Simulation summary

V3CrO8 (space group C2/m), +1.5% biaxial strain in the (100) plane by PET-OMat-S (machine-learned potential) -> energy relative to the unstrained cell 3.266 meV/atom, mean in-plane stress, positive in tension 3.372 GPa
tetragonal MgPb (space group #123), +3.6% biaxial strain in the (001) plane by PBE+D3(BJ) (remark: doubtful) -> energy relative to the unstrained cell 3.539 meV/atom
InAlGa2N3P (space group Pm), -2% biaxial strain in the (001) plane by r2SCAN -> energy relative to the unstrained cell 10.48 meV/atom, mean in-plane stress, positive in tension -5.946 GPa
tetragonal BaSrZr2O6 (space group #123), +2.4% biaxial strain in the (001) plane by rigid-ion Morse (force field) -> energy relative to the unstrained cell 20.62 meV/atom, mean in-plane stress, positive in tension 8.845 GPa